DFT results

formula  space group  functional  calculated band-gap energy [eV]
YAl7N8  P4/mmm  vdW-DF-cx  0.37
AuCu9Sn2  P3m1, trigonal  AM05  0.00